Q: What does mTASK give for InScO3 [R32]?
A: The computed smallest direct gap is 4.975 eV.

Q: What does r2SCAN meta-GGA give for PdCu2Al [P4/mmm] (remark: without LO-TO splitting)?
A: The highest zone-center phonon frequency is 281 cm⁻¹.

Task: estimate the PET-OMat-S (machine-learned potential) result for La2 P2 Pd1 Pt1 [P6̄m2, No. 187] (-2% (0001) biaxial strain).
Answer: volume 20.8 Å³ per atom

Task: estimate the revTPSS result for La1 Lu1 S3 [Cmcm, No. 63].
Answer: mean electron effective mass 0.53 electron masses